DFT results

We ran r2SCAN+rVV10 on alpha-quartz silicon dioxide and found that its static k value is 4. When it is measured, the static permittivity is 4.6 (quartz, 298 K, at 1 MHz).

We ran r2SCAN+rVV10 on trigonal BaBi<sub>2</sub>O<sub>6</sub> [P-31m] and found that its static k value is 11.